Simulation summary

monoclinic Pb3(PO4)2 was studied in r2SCAN+rVV10, where its nearest neighbours (P–O) equals 1.54 Å and its nearest neighbours (Pb–O) equals 2.37 Å.
Within r2SCAN, SrPuO5 (C2/c) is found to have a nearest neighbours (Pu–O) of 1.83 Å and a nearest neighbours (Sr–O) of 2.50 Å.
Within r2SCAN, Rh3Al (I4/mmm) is found to have a nearest neighbours (Rh–Al) of 2.67 Å and a nearest neighbours (Rh–Rh) of 2.67 Å.
Within r2SCAN+rVV10, K2ThSe3 (C2/m) is found to have a nearest neighbours (Th–Se) of 2.92 Å and a nearest neighbours (K–Se) of 3.17 Å.
Within r2SCAN, Y3PdGa3Si2 (P-62m) is found to have a nearest neighbours (Ga–Si) of 2.67 Å, a nearest neighbours (Pd–Ga) of 2.69 Å and a nearest neighbours (Y–Pd) of 2.86 Å.
Ce2Ti2O7 pyrochlore was studied in r2SCAN+U, where its nearest neighbours (Ti–O) equals 1.99 Å and its nearest neighbours (Ce–O) equals 2.25 Å.
C4H4N6O4 (P21/c) was studied in r2SCAN+rVV10, where its nearest neighbours (H–N) equals 1.01 Å, its nearest neighbours (O–N) equals 1.23 Å and its nearest neighbours (C–N) equals 1.31 Å.
HfIrPtZn (F-43m) was studied in r2SCAN, where its nearest neighbours (Hf–Ir) equals 2.74 Å, its nearest neighbours (Hf–Pt) equals 2.74 Å and its nearest neighbours (Ir–Zn) equals 2.74 Å.
Within r2SCAN, BaCa2Ga2Al3 (P6_3/mmc) is found to have a nearest neighbours (Ga–Al) of 2.66 Å, a nearest neighbours (Ca–Ga) of 3.17 Å and a nearest neighbours (Ba–Ga) of 3.57 Å.
Tl2AcS8 (C2/m) was studied in r2SCAN+rVV10, where its nearest neighbours (S–S) equals 2.03 Å, its nearest neighbours (Ac–S) equals 3.07 Å and its nearest neighbours (Tl–S) equals 3.09 Å.
Within r2SCAN, Prussian blue analogue CdPd(CN)6 is found to have a nearest neighbours (C–N) of 1.15 Å, a nearest neighbours (Pd–C) of 2.00 Å and a nearest neighbours (Cd–N) of 2.33 Å.
Ni3Cu2Ga8 (Cmmm) was studied in r2SCAN, where its nearest neighbours (Cu–Ga) equals 2.43 Å and its nearest neighbours (Ni–Ga) equals 2.46 Å.
Within r2SCAN+rVV10, BaSbO2I (Cmcm) is found to have a nearest neighbours (Sb–O) of 2.11 Å, a nearest neighbours (Ba–O) of 2.71 Å and a nearest neighbours (Ba–I) of 3.47 Å.
Within r2SCAN, RbAgTcF6 (P-31c) is found to have a nearest neighbours (Tc–F) of 1.95 Å, a nearest neighbours (Ag–F) of 2.52 Å and a nearest neighbours (Rb–F) of 2.78 Å.
Mg8Pd2Bi (C2/m) was studied in r2SCAN, where its nearest neighbours (Mg–Pd) equals 2.64 Å and its nearest neighbours (Mg–Bi) equals 3.03 Å.
Within r2SCAN, Rb3Ca2RhO6 (C2/m) is found to have a nearest neighbours (Rh–O) of 2.00 Å, a nearest neighbours (Ca–O) of 2.36 Å and a nearest neighbours (Rb–O) of 2.76 Å.
Within r2SCAN, YFeNi2 (R-3m) is found to have a nearest neighbours (Fe–Ni) of 2.43 Å, a nearest neighbours (Y–Ni) of 2.88 Å and a nearest neighbours (Y–Fe) of 2.94 Å.
RbPuRuO6 (Imma) was studied in r2SCAN+U, where its nearest neighbours (Ru–O) equals 1.87 Å, its nearest neighbours (Pu–O) equals 2.04 Å and its nearest neighbours (Rb–O) equals 3.24 Å.
Within r2SCAN+rVV10, KAgPaTe3 (Cmcm) is found to have a nearest neighbours (Ag–Te) of 2.78 Å, a nearest neighbours (Pa–Te) of 3.11 Å and a nearest neighbours (K–Te) of 3.52 Å.
Mn2As3 (C2/m) was studied in r2SCAN, where its nearest neighbours (As–As) equals 2.44 Å and its nearest neighbours (Mn–As) equals 2.47 Å.
AcNiSn2 (Cmcm) was studied in r2SCAN, where its nearest neighbours (Ni–Sn) equals 2.53 Å and its nearest neighbours (Ac–Sn) equals 3.48 Å.
Ba2AlSbS5 (Pnma) was studied in r2SCAN+rVV10, where its nearest neighbours (Al–S) equals 2.19 Å, its nearest neighbours (Sb–S) equals 2.44 Å and its nearest neighbours (Ba–S) equals 3.24 Å.
TaRu3 (R-3m) was studied in r2SCAN, where its nearest neighbours (Ta–Ru) equals 2.67 Å and its nearest neighbours (Ru–Ru) equals 2.68 Å.
Ba4PtO (C2/c) was studied in r2SCAN+rVV10, where its nearest neighbours (Ba–O) equals 2.49 Å and its nearest neighbours (Ba–Pt) equals 3.15 Å.